LC-ωPBE-D3(BJ)/SMD//B3LYP-D4 gives silicon-germanium bond oxidation by an aqueous etchant of H2O2 plus HF in the Si(GeH3)(OH)2-GeH3 cluster used to model SiGe (3 extra explicit H2O, preassociated etchant at 1 mol/L, multistep oxidation) (remark: this method missed its lab check; the change with temperature is unreliable; ωB97M-V's barriers for Ge and SiGe are far above those from measured etch rates) a log10 of the Eyring rate per bond in s⁻¹ (80 °C, 1 mol/L of preassociated etchant) of -5.1.

LC-ωPBE-D3(BJ)/SMD//B3LYP-D4 gives the Si-C hydrolysis step in acidic wet etching of low-k OSG (modeled by the Si(OSiH3)2(OH)-CH3 cluster) with aqueous H3O⁺ (3 additional explicit water molecules, 1 M etchant, dissociative pathway) (remark: this method missed its lab check; the change with temperature is unreliable; probably too high, as the hydronium must stay beside the bond) a log10 of the Eyring rate per bond in s⁻¹ (80 °C, 1 mol/L of etchant) of -17.5 and a log10 of the Eyring rate per bond in s⁻¹ (160 °C, 1 mol/L of etchant) of -13.7.

PBE0-D3(BJ)/SMD//B3LYP-D4 gives the aqueous cleavage of the Si-Si bond of SiH(SiH3)2-SiH3 (a cluster model of silicon) by water (helped by HF) (3 further explicit waters, etchant at 1 mol/L, direct path with no adduct) (remark: this method missed its lab check; the change with temperature is unreliable) a log10 of the Eyring rate per bond in s⁻¹ (80 °C, 1 mol/L of etchant) of -11.0.

ωB97M-V/C-PCM//B3LYP-D4 gives the aqueous cleavage of the Si-C bond of Si(OH)3-CH2SiH3 (a cluster model of SiC or SiCO) by F⁻ (1 further explicit water, etchant at 1 mol/L, associative path) (remark: this method missed its lab check; the change with temperature is unreliable; B3LYP-D4 and ωB97M-V disagree, so the saddle may be misplaced; with so few waters the separated reactants lie too high, so the etchant seems too reactive) a log10 of the Eyring rate per bond in s⁻¹ (80 °C, 1 mol/L of etchant) of -2.5.

LC-ωPBE-D3(BJ)/SMD//B3LYP-D4 predicts that Ti-O bond breaking by HF2⁻(aq) in TiO2 modeled as a Ti(OH)2F-OTi(OH)3 cluster (1 M etchant, 3 more waters treated explicitly, bond from the metal to the incoming group forms first) (remark: this method missed its lab check; the change with temperature is unreliable; the metal has fewer neighbors than in many solids, so may react far more easily than its film; the metal may hold too few waters; ωB97M-V's barriers on metals are below measured ones; forms with a further bridge, which can be much lower, were left out) has a log10 of the Eyring rate per bond in s⁻¹ (80 °C, 1 mol/L of etchant) of 4.8.

PBE0-D3(BJ)/SMD//B3LYP-D4 predicts that the aqueous cleavage of the Si-N bond of Si(OH)-NH at a corner of the cage Si4(NH)6, whose other corners bear H (a cluster model of silicon nitride) by H3PO4 (3 further explicit waters, etchant at 1 mol/L, associative path) (remark: this method missed its lab check; the change with temperature is unreliable; ωB97M-V's Si-N barriers are far below those from measured etch rates) has a log10 of the Eyring rate per bond in s⁻¹ (80 °C, 1 mol/L of etchant) of 9.7 and a log10 of the Eyring rate per bond in s⁻¹ (160 °C, 1 mol/L of etchant) of 10.2.

ωB97M-V/C-PCM//B3LYP-D4 gives the aqueous cleavage of the Si-H bond of Si(SiH3)(CH3)(OH)-H (a cluster model of silicon with carbon) by OH⁻ (3 added explicit waters, c(etchant) = 1 mol/L, along the associative path) (remark: this method missed its lab check; the change with temperature is unreliable) a log10 of the Eyring rate per bond in s⁻¹ (80 °C, 1 mol/L of etchant) of 4.9.

r²SCAN-D4/SMD//B3LYP-D4 gives the aqueous cleavage of the Si-O bond of SiF3-OSiH3 (a cluster model of SiO2) by NH2O⁻ (3 further explicit waters, etchant at 1 mol/L, associative path) (remark: this method missed its lab check; the change with temperature is unreliable) a log10 of the Eyring rate per bond in s⁻¹ (80 °C, 1 mol/L of etchant) of 5.1.

ωB97M-V/C-PCM//B3LYP-D4 gives the aqueous cleavage of the Zn-O bond of Zn(OH)(H2O)2-OZn(OH)(H2O)2 (a cluster model of an oxide of In, Ga, Zn or Sn, such as IGZO or ITO) by water (hydrolysis in pure water, 3 additional explicit water molecules) (remark: this method missed its lab check; the change with temperature is unreliable; the metal has fewer neighbors than in many solids, so may react far more easily than its film; the metal may hold too few waters; ωB97M-V's barriers on metals are below measured ones; forms with a further bridge, which can be much lower, were left out) a log10 of the Eyring rate per bond in s⁻¹ (80 °C, in pure water) of 7.7 and a log10 of the Eyring rate per bond in s⁻¹ (160 °C, in pure water) of 7.7.

ωB97M-V/C-PCM//B3LYP-D4 gives the aqueous cleavage of the Ge-H bond of GeH3-H by HF2⁻ (3 further explicit waters, etchant at 1 mol/L, direct path with no adduct) (remark: this method missed its lab check; the change with temperature is unreliable; ωB97M-V's barriers for Ge and SiGe are far above those from measured etch rates) a log10 of the Eyring rate per bond in s⁻¹ (80 °C, 1 mol/L of etchant) of -7.9.

PBE0-D3(BJ)/SMD//B3LYP-D4 predicts that the aqueous cleavage of the Ge-Ge bond of GeH2(GeH3)-GeH3 (a cluster model of germanium) by water (helped by ethylenediamine) (3 further explicit waters, etchant at 1 mol/L, direct path with no adduct) (remark: this method missed its lab check; the change with temperature is unreliable; ωB97M-V's barriers for Ge and SiGe are far above those from measured etch rates) has a log10 of the Eyring rate per bond in s⁻¹ (80 °C, 1 mol/L of etchant) of -6.3.

ωB97M-V/C-PCM//B3LYP-D4 predicts that Ge-Ge bond breaking by HF in aqueous germanium etching (cluster model Ge(OH)3-GeH3) (3 added explicit waters, c(etchant) = 1 mol/L, along the associative path) (remark: this method missed its lab check; the change with temperature is unreliable; ωB97M-V's barriers for Ge and SiGe are far above those from measured etch rates) has a log10 of the Eyring rate per bond in s⁻¹ (80 °C, 1 mol/L of etchant) of -12.8.